Simulation summary

We ran LDA on a parallel bilayer of SnS2 on ZrS2 sliding from AbC AbC to AbC BcA stacking (sites lettered from the bottom, anions in capitals, strained to a common lattice) (remark: not checked against measurements) and found that its lattice parameter a is 3.613 Å, its Δ(V_vac,top − V_vac,bottom) is -47.3 mV, its switchable out-of-plane polarization P_2D (half the absolute change in dipole per area) is 0.209 pC/m, its sliding barrier (out of AbC AbC stacking) is 30.89 meV per unit cell, its sliding barrier per area (out of AbC AbC stacking) is 2.732 meV/Å² and its sliding barrier (out of AbC BcA stacking) is 4.09 meV per unit cell.
We ran transition-state theory on r2SCAN+rVV10 on the reaction [C6H6N]* + Ru(PhEt)(Et-chd) → [C6H6N]Ru(PhEt)* + Et-chd (Ru(PhEt)(Et-chd) = (1-ethyl-1,4-cyclohexadiene)(ethylbenzene)ruthenium) at a full inhibitor layer of aniline (bound by aniline → C6H6N* + ½ H2; 1.9 per nm²) on bare Ru(0001) (1.57 nm² cell, gas at 10 Pa) (remark: not checked against measurements; from a constrained structure, not a true saddle; the true top may be higher; with estimated vibrations) and found that its Ea(from adsorbed state, 250 °C) in the Arrhenius rate law is 1.47 eV, its log10(A / s⁻¹) for the reaction from the adsorbed state at 250 °C is 15.0, its log10 of the rate constant from the adsorbed state in s⁻¹ at 250 °C is 0.9 and its log10 of the reaction probability per impingement at T = 250 °C is -8.2.
When I adsorbed on clean Ag(111), coverage 10.4 nm⁻² (0.86 nm² supercell) is calculated with RPBE//r2SCAN+rVV10 (remark: a rebuilt layer, which a real surface needn't reach; r2SCAN+rVV10 missed its lab check on level shifts), the WF is 5.22 eV and the Δφ vs. the unmodified surface is 0.96 eV.
We ran DD-RSH-CAM on Al-site Be (Be_{Al}) in monoclinic ordered Ga0.125Al0.875N in Cm, monoclinic (ordered alloy, Wyckoff position 4b, coordinated by 4 N at an average distance of 1.89 Å) (remark: this method missed its lab check on levels) and found that its emission linewidth at 300 K for electron capture by the 0 charge state is 0.72 eV.
When the reaction [C2H5O]* + Hf(NMe2)4 → NMe2* + [C2H5O]Hf(NMe2)3 (Hf(NMe2)4 = tetrakis(dimethylamido)hafnium) at a full inhibitor layer of ethanol (bound by EtOH + OH* → C2H5O* + H2O; 4.1 per nm²) on amorphous TiO2 surface bearing 4.1 OH groups per nm² (surface cell area 1.46 nm²) is calculated with optB88-vdW//r2SCAN+rVV10 (remark: not checked against measurements; one patch of a glass that a learned potential made), the energy of the separated products relative to the separated reactants is -0.08 eV.
When the HCl adsorbate on Mo(321) is calculated with optB88-vdW//rev-vdW-DF2 (remark: the same calculation in rev-vdW-DF2 missed its lab check; some starts fell apart, so it may be short-lived), the E_ads (negative if bound) is -0.41 eV.
When CH3 adsorbed at the Ni-terminated (100) face of δ-Ni2Si, with axes b < a < c is calculated with RPBE//rev-vdW-DF2 (remark: the same calculation in rev-vdW-DF2 missed its lab check on binding energies), the harmonic-oscillator adsorption free energy at 10 Pa, 200 °C is -0.37 eV, the harmonic-oscillator adsorption free energy at 10 Pa, 300 °C is -0.12 eV and the harmonic-oscillator adsorption free energy at 10 Pa, 400 °C is 0.12 eV.
We ran B2GP-PLYP-D3(BJ)//ωB97X-D3(BJ) on the gas-phase dissociative electron attachment e⁻ + RuCl3(OH) → RuCl2(OH) + Cl⁻ (remark: not checked against measurements; a ground state's spin is unsure) and found that its thermodynamic threshold (T = 0 K) is -0.79 eV.